Simulation summary

Crystal & Space group & Case & Method & Remark & Result \\
\hline
tetragonal Ti₆CBi₂ & I4/mmm, No. 139 & - & WC & - & theoretical Eg 0.0 eV \\
MoRu2 & - & (0001) film, about 13 Å thick, with Fe for the outermost Ru & PBEsol+SOC & - & average DOS within approximately ±0.2 eV of the Fermi level 1.428 states/eV per atom; maximum spin magnetic moment on a single atom 2.513 μB; maximum magnitude of the site-projected orbital moment 0.101 μB \\
orthorhombic VNiGe (010) surface & Pnma, No. 62 & film thickness 7.2 Å & HSEsol & doubtful: it includes the strain energy of another functional's geometry & γ_surf 1.9 J/m² \\
tetragonal CoPtNi₂ (100) surface & I4/mmm, No. 139 & film thickness 9.0 Å & HSE06 hybrid DFT & - & theoretical Eg 0.0 eV \\
hexagonal CsBrCl₂ & P6₃/mmc, No. 194 & - & DFT (PBEsol) & - & formation enthalpy -1.2 eV/atom \\
CaZn2Si2 & I4/mmm & (100) surface, 6.3 Å film & vdW-DF3-opt2 & - & average DOS within approximately ±0.2 eV of the Fermi level 0.465 states/eV per atom \\
Li2WF6 & P-31m & neutral W-on-Li antisite, 27-atom cell & DFT (PBEsol) & - & average DOS within approximately ±0.4 eV of the Fermi level 0.848 states/eV per atom \\
hexagonal CaRuO₃ & P6₃22, No. 182 & - & HSEsol & - & average DOS within approximately ±0.4 eV of the Fermi level 0.406 states/eV per atom; G_VRH 59.37 GPa; E_Hill 154.1 GPa; single-crystal elastic constant C11 164.1 GPa; single-crystal elastic constant C12 91.58 GPa; single-crystal elastic constant C13 67.48 GPa \\